Computed values

V₂CS₂ (P-3m1, #164) by rVV10 (remark: without LO-TO splitting) -> highest-frequency Γ mode without LO–TO splitting 596 cm^-1
HfRu₂Si₂ (I4/mmm, #139) by PBEsol (remark: without LO-TO splitting) -> highest-frequency Γ mode without LO–TO splitting 522 cm^-1
Nb2Mo3Si10 (Fmmm) by PET-OMat-S (machine-learned potential) (remark: without LO-TO splitting) -> highest-frequency Γ mode without LO–TO splitting 396 cm^-1
Ru₆Al₅P (Immm, #71) by PBEsol (remark: without LO-TO splitting) -> highest-frequency Γ mode without LO–TO splitting 372 cm^-1
Rb2CaZn2Se4 (C2/m) by PBEsol (remark: without LO-TO splitting) -> highest-frequency Γ mode without LO–TO splitting 245 cm^-1
Hf5Fe4Zn (P4/mmm) by PBEsol (remark: without LO-TO splitting) -> highest-frequency Γ mode without LO–TO splitting 241 cm^-1
Co₂Pd₂Ni (R3m, #160) by PBEsol (remark: without LO-TO splitting) -> highest-frequency Γ mode without LO–TO splitting 291 cm^-1
ZrNi₂Cu (I4/mmm, #139) by EAM (force field) (remark: without LO-TO splitting) -> highest-frequency Γ mode without LO–TO splitting 299 cm^-1
MgHg₂Se₃ (Imm2, #44) by SevenNet-l3i5 (machine-learned potential) (remark: without LO-TO splitting) -> highest-frequency Γ mode without LO–TO splitting 257 cm^-1
Pt₃Pd₂ (I4/mmm, #139) by PBEsol (remark: without LO-TO splitting) -> highest-frequency Γ mode without LO–TO splitting 209 cm^-1
Hg₃S₂Se (Cmc2₁, #36) by Stillinger-Weber (force field) (remark: without LO-TO splitting) -> highest-frequency Γ mode without LO–TO splitting 347 cm^-1
Ga2BAs2Sb (Imm2) by PBEsol (remark: without LO-TO splitting) -> highest-frequency Γ mode without LO–TO splitting 597 cm^-1
HfGeO₄ (P2₁2₁2, #18) by PBEsol (remark: without LO-TO splitting) -> highest-frequency Γ mode without LO–TO splitting 770 cm^-1
Au3GaSn (P21/m) by MACE-MPA-0 (machine-learned potential) (remark: without LO-TO splitting) -> highest-frequency Γ mode without LO–TO splitting 143 cm^-1
Sc₅Bi₄Se (I4/mmm, #139) by PBEsol (remark: without LO-TO splitting) -> highest-frequency Γ mode without LO–TO splitting 239 cm^-1
LaAgZn₂ (Pnma, #62) by PET-OMAD-S (machine-learned potential) (remark: without LO-TO splitting) -> highest-frequency Γ mode without LO–TO splitting 199 cm^-1
Cs₂PbCl₂Br₂ (I4/mmm, #139) by PET-OMat-S (machine-learned potential) (remark: without LO-TO splitting) -> highest-frequency Γ mode without LO–TO splitting 124 cm^-1
TiCoNi₂Al₂ (Cmmm, #65) by PBEsol (remark: without LO-TO splitting) -> highest-frequency Γ mode without LO–TO splitting 351 cm^-1
WRh₂ (I4₁/amd, #141) by PET-MAD-S 1.6 (machine-learned potential) (remark: without LO-TO splitting) -> highest-frequency Γ mode without LO–TO splitting 232 cm^-1
NaAg₂AsO₄ (I-42m, #121) by PBEsol (remark: without LO-TO splitting) -> highest-frequency Γ mode without LO–TO splitting 750 cm^-1
Bi₃Se₃O (P6₃/m, #176) by SevenNet-0 (machine-learned potential) (remark: without LO-TO splitting) -> highest-frequency Γ mode without LO–TO splitting 303 cm^-1
BaVF₆ (R-3m, #166) by MACE-MPA-0+D3(BJ) (machine-learned potential) (remark: without LO-TO splitting) -> highest-frequency Γ mode without LO–TO splitting 592 cm^-1
In₃PSb₂ (P-3m1, #164) by PBEsol (remark: without LO-TO splitting) -> highest-frequency Γ mode without LO–TO splitting 178 cm^-1
Ta₅Nb₄Pd (P4/mmm, #123) by SevenNet-0 (machine-learned potential) (remark: without LO-TO splitting) -> highest-frequency Γ mode without LO–TO splitting 158 cm^-1
NiAgCu4 (P-3m1) by EAM (force field) (remark: without LO-TO splitting) -> highest-frequency Γ mode without LO–TO splitting 275 cm^-1
TiMnRuAl (F-43m, #216) by PET-OMat-S (machine-learned potential) (remark: without LO-TO splitting) -> highest-frequency Γ mode without LO–TO splitting 327 cm^-1
ordered In₀.₅Ga₀.₅S₀.₅Se₀.₅ (Pmn2₁, #31) by PBEsol (remark: without LO-TO splitting) -> highest-frequency Γ mode without LO–TO splitting 316 cm^-1
MgSc₂SnO₆ (P-3m1, #164) by MACE-MPA-0 (machine-learned potential) (remark: doubtful: it relaxed to a cell whose proportions differ from the given one's by over 8%; without LO-TO splitting) -> highest-frequency Γ mode without LO–TO splitting 824 cm^-1
Ti2CrCo (Fm-3m) by MACE-MPA-0 (machine-learned potential) (remark: without LO-TO splitting) -> highest-frequency Γ mode without LO–TO splitting 261 cm^-1
TiWNi₂Si₂ (P2₁/m, #11) by PBEsol (remark: without LO-TO splitting) -> highest-frequency Γ mode without LO–TO splitting 440 cm^-1
KCaBiI₆ (P312, #149) by PET-OMAD-S (machine-learned potential) (remark: without LO-TO splitting) -> highest-frequency Γ mode without LO–TO splitting 178 cm^-1
ZrInSb2 (Amm2) by PBEsol (remark: without LO-TO splitting) -> highest-frequency Γ mode without LO–TO splitting 190 cm^-1